crystal & case & method & remark & result \\
\hline
cubic ZnS (F-43m) doped with Cl on 3.12% of the S sites (8.0×10²⁰ cm⁻³) & neutral dopants arranged periodically, fixed undoped r2SCAN cell, without spin-orbit interaction & HSE06 on r2SCAN geometries & this method missed its lab check; the sampled k-points may miss some valleys & increase in the optical gap ΔE_g,opt (undoped host, equal electron density in jellium) 1.065 eV; conductivity effective mass of the undoped host with an equal electron concentration in jellium 0.419 mₑ; unscreened plasma frequency of the undoped host with the same number of electrons in a jellium background 1.62 eV \\
monoclinic hafnia & pair made of Hf-site Mg and Hf-site Zr, charge -2, atom: O with 1 Zr at 1.99 Å, 1 Hf at 2.07 Å and 1 Mg at 2.07 Å, 2.0 Å from the defect & HSE06 ΔSCF on r2SCAN geometries & such values missed their lab check & O 1s binding energy shift with respect to the corresponding site in the pristine bulk -0.97 eV; O 1s XPS chemical shift vs. the mean of all oxygen sites in the defect-free crystal -1.23 eV \\